Relaxed structures from a DFT study of a Si dangling bond (backed by three Si) near the interface of HfO2 on Si(001)

They can include metastable forms and reference structures, such as a clean host or a free molecule. Learned potentials proposed many of the starting structures, and made any amorphous part.

A reaction's end (H6Hf39O90Si104), relaxed in r2SCAN:
239
Lattice="10.8885 0 0 0 10.8885 0 -0.3885 -0.5417 31.6355" pbc="T T T"
O 1.326 9.338 0.157
O 1.192 4.137 0.27
Si 7.636 8.371 0.377
Si 0.159 10.47 0.398
Si 5.358 10.701 0.424
Si 2.407 3.063 0.533
Si 10.87 5.179 0.649
Si 7.444 3.168 0.728
Si 5.827 4.963 0.719
Si 2.391 8.208 0.68
Si 1.235 1.303 1.67
Si 9.323 9.466 1.686
Si 6.535 1.326 1.836
Si 9.303 4.014 1.918
Si 3.974 4.093 1.921
Si 6.694 6.784 1.889
Si 3.926 9.489 1.872
Si 1.14 6.736 1.964
Si 8.011 -0.032 3.102
Si 10.725 2.59 3.137
Si 2.548 0.004 3.168
Si 5.28 8.112 3.221
Si 10.625 8.14 3.193
Si 5.216 2.646 3.275
Si 2.585 5.429 3.265
Si 8.049 5.459 3.287
Si 9.353 1.29 4.532
Si 1.188 4.003 4.522
Si 1.153 9.511 4.511
Si 6.663 9.504 4.519
Si 3.872 1.304 4.619
Si 6.625 4.051 4.565
Si 3.91 6.792 4.615
Si 9.38 6.792 4.647
Si 5.287 -0.055 5.91
Si 10.695 -0.05 5.916
Si 2.522 2.682 5.945
Si 8.002 2.675 5.896
Si 5.266 5.403 5.945
Si 10.754 5.386 5.919
Si 2.514 8.156 5.909
Si 7.983 8.156 5.937
Si 1.158 1.317 7.281
Si 6.637 1.318 7.277
Si 3.897 4.042 7.306
Si 9.364 4.038 7.257
Si 1.199 6.761 7.295
Si 6.628 6.783 7.282
Si 3.904 9.488 7.263
Si 9.347 9.492 7.308
Si 2.544 -0.039 8.61
Si 5.272 2.671 8.648
Si 10.705 2.688 8.637
Si 8.007 5.413 8.603
Si 5.246 8.123 8.633
Si 7.982 -0.037 8.666
Si 2.551 5.41 8.677
Si 10.707 8.115 8.652
Si 3.883 1.304 9.996
Si 9.355 1.34 10.005
Si 1.173 4.033 10.022
Si 6.652 4.069 9.966
Si 9.347 6.743 10.01
Si 3.925 6.768 10.031
Si 1.206 9.487 9.981
Si 6.588 9.482 10.009
Si 10.747 -0.023 11.327
Si 8.009 2.738 11.338
Si 7.933 8.078 11.341
Si 5.217 -0.049 11.379
Si 2.539 2.66 11.374
Si 5.295 5.384 11.364
Si 10.711 5.396 11.391
Si 2.556 8.143 11.366
Si 6.575 1.417 12.623
Si 9.334 9.484 12.571
Si 3.93 4.012 12.707
Si 1.228 6.755 12.713
Si 1.187 1.314 12.773
Si 9.356 4.049 12.785
Si 6.616 6.718 12.787
Si 3.872 9.476 12.798
Si 7.976 0.031 13.809
Si 10.66 8.129 13.936
Si -0.13 2.71 14.149
Si 5.271 2.695 14.127
Si 2.624 5.377 14.071
Si 5.217 8.06 14.138
Si 2.526 -0.023 14.192
Si 7.983 5.367 14.189
Si 6.669 9.589 15.161
Si 9.246 1.31 15.289
Si 9.447 6.755 15.402
Si 1.082 9.393 15.404
Si 1.297 4.066 15.508
Si 3.977 1.315 15.571
Si 6.594 4.028 15.6
Si 3.897 6.668 15.613
H 3.57 9.729 16.122
H 3.981 9.106 16.18
Si 8.107 8.34 16.435
Si 1.937 7.565 16.625
Si 10.321 10.591 16.557
Si 0.305 5.83 16.706
Si 5.599 0.017 16.79
Si 7.722 2.324 16.771
Si 2.91 2.958 16.892
Si 5.138 5.196 17.11
O 9.17 9.482 17.204
O 6.689 1.142 17.331
O 6.974 7.654 17.338
O 4.027 4.011 17.582
H 8.435 2.881 17.948
O 10.596 0.416 18.018
H 2.167 8.028 18.014
O 5.125 9.961 18.068
O -0.045 5.38 18.216
O 2.35 2.31 18.284
O 5.726 5.761 18.533
Hf 5.982 8.013 19.047
Hf 9.232 10.235 19.313
O 7.722 8.988 19.424
Hf 0.997 1.398 19.467
O 1.685 10.298 19.548
O 3.912 7.908 19.572
Hf 3.69 10.013 19.733
O 10.572 2.836 19.791
O 8.09 0.904 19.889
O 8.581 6.156 19.853
O 4.333 1.075 19.968
O 5.98 3.024 20.036
Hf 10.112 4.858 19.978
Hf 3.948 3.18 20.21
O 10.12 8.748 20.307
O 2.484 4.567 20.483
Hf 6.832 4.963 20.45
O 8.506 3.781 20.668
O 5.486 9.729 20.673
O 10.49 0.378 20.788
Hf 6.257 0.895 20.789
O 6.522 7.132 20.753
O 2.083 1.977 21.074
O 4.818 5.071 21.057
Hf 3.341 6.627 21.139
Hf 8.389 7.856 21.18
Hf 9.215 2.013 21.39
O 0.354 5.286 21.547
Hf 0.861 9.587 21.485
O 1.526 7.654 21.581
O 2.952 10.079 21.651
O 7.63 9.918 21.898
O 7.314 1.95 22.192
O 4.04 2.9 22.246
Hf 1.67 3.819 22.288
O 4.424 7.674 22.334
O 9.144 6.355 22.422
O 6.904 4.952 22.5
O -0.218 2.835 22.565
O 5.25 0.493 22.666
Hf 3.206 0.884 22.751
Hf 5.704 9.122 22.77
O 3.036 5.45 22.935
O 10.187 8.744 22.853
Hf 0.167 6.773 23.004
Hf 5.02 4.545 23.227
O 7.423 7.975 23.249
O 1.073 -0.238 23.273
O 9.23 0.783 23.405
O 2.045 2.271 23.691
Hf 8.629 9.77 23.723
Hf 7.844 6.019 24.023
Hf 0.215 1.492 24.097
Hf 6.787 1.499 24.102
O 0.869 5.053 24.066
O 1.642 7.744 24.348
O 5.984 3.257 24.405
O 6.681 10.364 24.444
O 3.308 -0.234 24.501
O 5.735 6.006 24.518
O 9.941 6.668 24.844
O 4.967 8.601 24.763
Hf 2.623 6.008 24.955
O 3.67 4.257 25.094
O 8.553 4.43 25.22
Hf 1.664 9.591 25.271
O 0.258 2.874 25.549
O 5.139 1.348 25.607
O 8.873 9.629 25.713
O 0.733 0.414 25.804
O 8.002 1.525 25.773
Hf 10.524 4.817 25.775
O 7.659 7.058 25.846
Hf 4.788 10.286 25.905
Hf 5.682 7.267 26.104
Hf 4.39 3.01 26.41
O 3.668 6.844 26.495
O 1.418 5.676 26.554
Hf 9.418 7.783 26.577
O 0.356 8.721 26.736
O 3.059 9.5 26.793
Hf 7.808 3.297 26.856
O 5.95 4.198 26.9
O 6.236 9.207 27.058
Hf 8.018 -0.126 27.319
O 2.518 2.706 27.347
Hf 0.489 1.838 27.369
O 9.784 3.394 27.365
O 9.9 6.004 27.517
O 4.503 0.329 27.948
O 9.828 0.508 27.872
O 7.106 1.708 28.028
Hf 2.348 6.683 28.128
O 6.127 6.739 28.115
O 8.906 8.909 28.221
O 1.442 0.232 28.559
O 3.687 5.297 28.681
Hf -0.062 9.731 28.694
O 4.743 2.959 28.769
O 7.835 4.332 28.75
Hf 3.129 9.941 28.817
Hf 5.868 4.897 28.886
Hf 10.103 4.638 29.026
O 1.646 8.474 29.008
O 0.542 2.988 29.099
O 6.942 -0.438 29.199
Hf 2.518 3.63 29.16
O 1.212 5.38 29.19
O 4.378 8.439 29.24
Hf 6.363 8.485 29.182
Hf 5.644 1.173 29.285
O 7.487 7.349 30.486
O 10.211 10.244 30.519
O 4.426 -0.037 30.647
O 2.786 2.426 30.738
O 5.36 4.862 30.801
H 7.265 2.29 30.883
O 9.774 5.122 30.92
H 2.655 6.988 31.161
O 6.085 9.01 31.575

A reaction's end (H6Hf39O90Si104), relaxed in HSE06:
239
Lattice="10.8885 0 0 0 10.8885 0 -0.3885 -0.5417 31.6355" pbc="T T T"
O 1.339 9.363 0.186
O 1.186 4.146 0.307
Si 7.64 8.398 0.404
Si 0.166 10.488 0.409
Si 5.373 10.726 0.449
Si 2.404 3.079 0.562
Si 5.835 4.977 0.74
Si 10.869 5.194 0.661
Si 2.396 8.232 0.714
Si 7.448 3.189 0.772
Si 1.233 1.322 1.692
Si 9.331 9.49 1.706
Si 6.538 1.346 1.871
Si 9.306 4.04 1.944
Si 3.976 4.113 1.939
Si 6.694 6.806 1.906
Si 3.933 9.518 1.894
Si 1.137 6.755 1.979
Si 8.019 -0.01 3.124
Si 2.55 0.028 3.186
Si 10.727 2.613 3.156
Si 5.282 8.135 3.238
Si 10.626 8.161 3.209
Si 5.215 2.668 3.296
Si 2.587 5.452 3.279
Si 8.049 5.485 3.304
Si 1.192 4.026 4.535
Si 1.155 9.532 4.523
Si 6.667 9.525 4.533
Si 3.871 1.327 4.637
Si 9.355 1.315 4.55
Si 6.626 4.075 4.577
Si 3.91 6.816 4.628
Si 9.38 6.817 4.662
Si 5.29 -0.032 5.919
Si 10.699 -0.028 5.926
Si 8.002 2.7 5.906
Si 10.757 5.409 5.928
Si 2.515 8.18 5.92
Si 7.985 8.18 5.95
Si 2.522 2.707 5.958
Si 5.266 5.426 5.953
Si 1.159 1.341 7.288
Si 6.637 1.342 7.285
Si 3.899 4.066 7.312
Si 9.364 4.062 7.263
Si 1.2 6.785 7.303
Si 6.629 6.806 7.287
Si 3.905 9.512 7.269
Si 9.349 9.516 7.315
Si 2.547 -0.012 8.613
Si 10.705 2.712 8.639
Si 8.009 5.438 8.605
Si 5.247 8.146 8.634
Si 7.985 -0.013 8.668
Si 5.272 2.697 8.652
Si 2.553 5.432 8.68
Si 10.707 8.139 8.656
Si 3.881 1.333 9.998
Si 9.356 1.365 10.004
Si 1.172 4.057 10.021
Si 6.654 4.094 9.966
Si 3.929 6.789 10.029
Si 9.347 6.766 10.011
Si 1.207 9.514 9.978
Si 6.591 9.504 10.005
Si -0.138 0.006 11.323
Si 8.011 2.762 11.334
Si 7.931 8.1 11.338
Si 5.221 -0.024 11.366
Si 2.535 2.69 11.375
Si 5.299 5.409 11.364
Si 10.713 5.419 11.389
Si 2.556 8.163 11.352
Si 6.574 1.44 12.612
Si 9.336 9.509 12.556
Si 3.929 4.042 12.705
Si 1.233 6.779 12.703
Si 1.185 1.342 12.773
Si 9.357 4.071 12.78
Si 6.617 6.742 12.788
Si 3.875 9.498 12.772
Si 7.98 0.056 13.791
Si 10.668 8.158 13.914
Si 5.261 2.707 14.113
Si 2.638 5.423 14.071
Si 5.212 8.096 14.12
Si 2.535 -0.012 14.163
Si -0.133 2.74 14.153
Si 7.986 5.383 14.184
Si 6.672 9.607 15.135
Si 9.235 1.331 15.284
Si 9.459 6.787 15.379
Si 1.094 9.435 15.367
Si 3.954 1.314 15.542
Si 1.307 4.107 15.497
Si 6.581 4.04 15.582
Si 3.913 6.731 15.606
Si 8.107 8.359 16.413
Si 10.32 -0.28 16.54
Si 1.971 7.649 16.591
Si 5.544 -0.001 16.732
Si 0.311 5.874 16.691
Si 7.67 2.307 16.752
Si 2.903 2.968 16.874
Si 5.129 5.215 17.086
O 9.175 9.495 17.182
O 6.626 1.127 17.289
O 6.982 7.674 17.318
O 4.016 4.031 17.534
H 8.367 2.845 17.945
H 2.221 8.218 17.935
O 10.603 0.412 18.007
O 5.005 9.918 17.956
O -0.099 5.377 18.171
O 2.346 2.31 18.261
O 5.722 5.767 18.51
Hf 5.988 8.004 19.033
H 2.104 6.697 19.058
H 1.991 5.981 19.259
Hf 9.244 10.221 19.298
O 7.736 8.971 19.415
Hf 1.007 1.389 19.458
O 1.681 10.291 19.542
O 3.939 7.923 19.581
Hf 3.689 10.001 19.707
O 10.581 2.826 19.795
O 8.095 0.88 19.887
O 8.576 6.138 19.861
O 4.353 1.057 19.951
Hf 10.102 4.842 19.959
O 5.986 3.011 20.054
Hf 3.962 3.136 20.245
O 10.122 8.739 20.304
O 2.479 4.477 20.526
Hf 6.828 4.95 20.457
O 5.505 9.729 20.62
O 8.508 3.765 20.657
O 6.523 7.119 20.738
O 10.493 0.369 20.77
Hf 6.265 0.87 20.791
O 2.097 1.933 21.077
O 4.807 5.055 21.052
Hf 3.339 6.616 21.136
Hf 8.387 7.843 21.173
Hf 9.218 1.997 21.38
O 0.347 5.279 21.527
Hf 0.863 9.576 21.478
O 1.525 7.649 21.602
O 2.954 10.066 21.632
O 7.617 9.896 21.898
O 7.325 1.919 22.199
O 4.064 2.861 22.265
Hf 1.651 3.797 22.297
O 4.419 7.673 22.317
O 9.14 6.347 22.425
O 6.896 4.938 22.5
O -0.223 2.814 22.564
O 5.248 0.453 22.656
Hf 3.198 0.854 22.75
O 10.182 8.732 22.846
Hf 5.702 9.107 22.759
O 3.04 5.439 22.932
Hf 0.16 6.764 22.999
Hf 5.015 4.528 23.232
O 7.421 7.96 23.243
O 1.085 -0.255 23.269
O 9.248 0.751 23.397
O 2.041 2.247 23.682
Hf 8.621 9.752 23.72
Hf 7.841 6.006 24.024
Hf 0.215 1.469 24.094
Hf 6.77 1.485 24.105
O 0.868 5.043 24.059
O 5.977 3.244 24.42
O 1.633 7.726 24.356
O 6.682 10.352 24.44
O 3.311 -0.268 24.499
O 5.741 5.989 24.52
O 9.938 6.648 24.844
O 4.983 8.581 24.761
Hf 2.617 5.995 24.948
O 3.671 4.247 25.087
O 8.553 4.417 25.225
Hf 1.667 9.575 25.271
O 0.254 2.853 25.546
O 5.125 1.329 25.601
O 8.873 9.607 25.709
O 0.74 0.399 25.798
O 7.99 1.51 25.767
Hf 10.522 4.798 25.773
O 7.661 7.042 25.846
Hf 4.795 10.264 25.899
Hf 5.686 7.248 26.109
Hf 4.391 2.999 26.4
O 1.419 5.656 26.547
O 3.666 6.824 26.491
Hf 9.423 7.767 26.573
O 0.355 8.71 26.737
O 3.067 9.483 26.789
Hf 7.811 3.283 26.861
O 5.948 4.173 26.913
O 6.235 9.183 27.056
Hf 8.03 -0.141 27.316
O 2.527 2.692 27.349
Hf 0.497 1.822 27.364
O 9.79 3.383 27.363
O 9.908 5.986 27.514
O 4.515 0.307 27.949
O 9.84 0.49 27.867
O 7.122 1.691 28.029
Hf 2.342 6.653 28.118
O 6.123 6.723 28.127
O 8.918 8.897 28.216
O 1.449 0.212 28.555
O 7.836 4.318 28.745
O 3.687 5.277 28.685
Hf -0.055 9.718 28.696
O 4.747 2.938 28.783
Hf 3.136 9.922 28.801
Hf 5.863 4.875 28.896
Hf 10.105 4.621 29.026
O 1.659 8.452 28.994
O 0.547 2.973 29.09
O 6.955 -0.454 29.186
Hf 2.52 3.611 29.167
O 1.217 5.356 29.186
Hf 6.374 8.475 29.184
Hf 5.656 1.152 29.28
O 4.399 8.455 29.267
O 7.489 7.376 30.516
O 10.229 10.239 30.526
O 4.462 -0.012 30.67
O 2.771 2.44 30.765
O 5.379 4.848 30.815
H 7.274 2.305 30.931
O 9.787 5.111 30.92
H 2.66 7.013 31.197
O 6.1 9.037 31.616

A reaction's end (H6Hf39O90Si104), relaxed in HSE06:
239
Lattice="10.8885 0 0 0 10.8885 0 -0.3885 -0.5417 31.6355" pbc="T T T"
O 1.337 9.35 0.185
O 1.19 4.137 0.306
Si 7.64 8.388 0.397
Si 0.169 10.479 0.411
Si 5.372 10.719 0.448
Si 2.407 3.069 0.559
Si 5.837 4.967 0.74
Si 10.873 5.184 0.665
Si 2.397 8.222 0.711
Si 7.451 3.179 0.769
Si 1.239 1.31 1.692
Si 9.333 9.476 1.703
Si 6.543 1.334 1.868
Si 9.31 4.027 1.943
Si 3.981 4.099 1.938
Si 6.7 6.795 1.904
Si 3.935 9.505 1.892
Si 1.144 6.742 1.981
Si 8.023 -0.025 3.121
Si 2.555 0.014 3.186
Si 10.731 2.598 3.154
Si 5.286 8.121 3.235
Si 10.63 8.147 3.207
Si 5.22 2.654 3.295
Si 2.592 5.437 3.278
Si 8.054 5.471 3.303
Si 9.361 1.298 4.547
Si 1.198 4.009 4.533
Si 1.161 9.516 4.522
Si 6.672 9.509 4.53
Si 3.878 1.311 4.636
Si 6.632 4.06 4.576
Si 3.917 6.8 4.625
Si 9.386 6.801 4.661
Si 5.296 -0.05 5.918
Si 10.704 -0.045 5.925
Si 8.008 2.682 5.904
Si 10.764 5.391 5.926
Si 2.522 8.161 5.917
Si 7.99 8.163 5.947
Si 2.528 2.69 5.956
Si 5.273 5.41 5.951
Si 1.166 1.323 7.286
Si 6.645 1.322 7.283
Si 3.905 4.048 7.31
Si 9.373 4.042 7.26
Si 1.209 6.764 7.301
Si 6.636 6.787 7.286
Si 3.914 9.49 7.267
Si 9.354 9.498 7.313
Si 2.554 -0.035 8.608
Si 5.279 2.676 8.647
Si 10.712 2.692 8.639
Si 8.018 5.418 8.601
Si 5.256 8.126 8.636
Si 10.714 8.119 8.649
Si 7.991 -0.032 8.67
Si 2.56 5.411 8.68
Si 3.891 1.307 9.99
Si 9.364 1.344 10.007
Si 1.181 4.033 10.022
Si 6.663 4.071 9.959
Si 9.359 6.745 10.005
Si 3.938 6.767 10.029
Si 1.213 9.491 9.972
Si 6.601 9.481 10.009
Si -0.13 -0.021 11.322
Si 8.018 2.744 11.332
Si 2.559 8.141 11.347
Si 7.951 8.077 11.337
Si 5.225 -0.047 11.367
Si 2.544 2.655 11.369
Si 5.311 5.383 11.358
Si 10.721 5.4 11.386
Si 6.584 1.416 12.608
Si 9.354 9.48 12.568
Si 3.941 4.007 12.689
Si 1.241 6.758 12.705
Si 1.196 1.307 12.772
Si 9.364 4.056 12.777
Si 6.636 6.716 12.778
Si 3.872 9.476 12.769
Si 7.988 0.031 13.788
Si 10.689 8.134 13.939
Si 2.649 5.385 14.048
Si -0.124 2.716 14.133
Si 5.269 2.68 14.109
Si 5.22 8.067 14.092
Si 2.532 -0.048 14.182
Si 8.002 5.369 14.193
Si 6.661 9.581 15.114
Si 9.249 1.313 15.268
Si 9.473 6.769 15.406
Si 1.108 9.396 15.422
Si 3.96 1.29 15.54
Si 1.318 4.071 15.474
Si 6.594 4.01 15.578
Si 3.944 6.684 15.564
Si 8.094 8.355 16.405
Si 2.028 7.573 16.588
Si 10.306 10.598 16.55
Si 5.545 -0.027 16.726
Si 7.681 2.277 16.743
Si 0.35 5.832 16.686
Si 2.906 2.948 16.862
Si 5.139 5.186 17.071
O 9.094 9.55 17.166
O 6.636 1.095 17.279
O 6.968 7.665 17.309
O 4.019 4.01 17.528
H 8.376 2.813 17.938
H -0.02 8.072 17.888
O 10.58 0.401 18.02
H 2.326 7.993 17.971
O 4.999 9.9 17.957
O 2.325 2.309 18.246
O -0.019 5.351 18.183
O 5.716 5.754 18.496
H -0.133 7.948 18.615
Hf 5.962 8.002 19.009
Hf 9.206 10.237 19.314
O 7.709 8.97 19.408
Hf 0.991 1.397 19.451
O 3.903 7.907 19.58
O 1.667 10.3 19.555
Hf 3.677 10.013 19.716
O 10.568 2.833 19.788
O 8.071 0.892 19.89
O 4.322 1.077 19.942
Hf 10.114 4.852 19.949
O 8.586 6.15 19.863
O 5.963 3.018 20.052
Hf 3.932 3.183 20.229
Hf 6.824 4.956 20.447
O 10.064 8.781 20.394
O 2.476 4.58 20.493
O 8.501 3.777 20.64
O 5.486 9.745 20.627
O 6.497 7.11 20.71
O 10.482 0.392 20.776
Hf 6.234 0.909 20.788
O 2.085 1.996 21.056
O 4.809 5.066 21.056
Hf 3.338 6.636 21.145
Hf 8.335 7.849 21.181
Hf 9.209 2.017 21.379
O 0.325 5.294 21.537
Hf 0.852 9.605 21.5
O 1.512 7.666 21.581
O 2.949 10.088 21.64
O 7.609 9.902 21.904
O 7.316 1.94 22.195
O 4.036 2.899 22.25
Hf 1.647 3.835 22.284
O 4.423 7.686 22.33
O 9.136 6.394 22.439
O 6.9 4.962 22.494
O -0.235 2.84 22.56
O 5.234 0.491 22.653
Hf 3.182 0.887 22.752
Hf 5.684 9.142 22.772
O 3.034 5.457 22.937
O 10.225 8.777 22.931
Hf 0.157 6.792 23.008
Hf 5.015 4.55 23.227
O 7.398 7.975 23.244
O 1.102 -0.194 23.256
O 9.235 0.773 23.407
O 2.029 2.29 23.676
Hf 8.617 9.768 23.726
Hf 7.837 6.022 24.031
Hf 0.207 1.505 24.094
Hf 6.772 1.504 24.105
O 0.864 5.068 24.063
O 5.973 3.26 24.402
O 1.646 7.748 24.355
O 6.664 10.373 24.44
O 3.309 -0.234 24.502
O 5.738 6.005 24.524
O 4.968 8.602 24.769
O 9.936 6.663 24.853
Hf 2.615 6.01 24.954
O 3.672 4.266 25.093
O 8.549 4.432 25.231
Hf 1.662 9.597 25.271
O 5.129 1.353 25.613
O 0.255 2.878 25.552
O 8.849 9.624 25.718
O 0.73 0.42 25.792
O 7.984 1.526 25.775
Hf 10.519 4.82 25.78
O 7.656 7.061 25.847
Hf 4.79 10.288 25.904
Hf 5.68 7.267 26.11
Hf 4.385 3.017 26.409
O 3.664 6.84 26.498
O 1.417 5.676 26.554
Hf 9.417 7.786 26.576
O 0.346 8.737 26.73
O 3.058 9.505 26.787
Hf 7.811 3.295 26.869
O 5.95 4.184 26.915
O 6.226 9.198 27.062
Hf 8.025 -0.127 27.326
Hf 0.493 1.838 27.367
O 2.521 2.706 27.354
O 9.789 3.4 27.368
O 9.904 6.006 27.521
O 9.835 0.507 27.872
O 4.511 0.319 27.955
O 7.121 1.704 28.043
Hf 2.347 6.666 28.127
O 6.119 6.735 28.126
O 8.915 8.914 28.222
O 1.446 0.227 28.554
O 3.688 5.284 28.689
Hf -0.059 9.733 28.696
O 4.745 2.948 28.782
O 7.836 4.332 28.751
Hf 3.13 9.935 28.803
Hf 5.863 4.887 28.898
Hf 10.105 4.636 29.031
O 1.651 8.466 28.991
O 0.544 2.986 29.094
O 6.946 -0.445 29.193
Hf 2.517 3.621 29.173
O 1.217 5.368 29.191
Hf 6.362 8.484 29.188
Hf 5.652 1.164 29.288
O 4.383 8.455 29.259
O 7.483 7.37 30.507
O 10.233 10.242 30.53
O 4.458 -0.015 30.671
O 2.773 2.435 30.761
O 5.377 4.844 30.817
H 7.276 2.296 30.927
O 9.789 5.111 30.928
H 2.659 7.004 31.191
O 6.096 9.027 31.608
